First-principles data

We ran r²SCAN on trigonal CV2 (P-3m1) and found that its density of states within about 0.2 eV of the Fermi level is 0.418 states/eV per atom, its mean Fermi velocity is 2.375 10⁵ m/s, its shear modulus (Hill average) is 116.6 GPa, its Young's modulus (Hill average) is 300.7 GPa, its elastic constant C11 is 466.8 GPa and its elastic constant C12 is 146.9 GPa.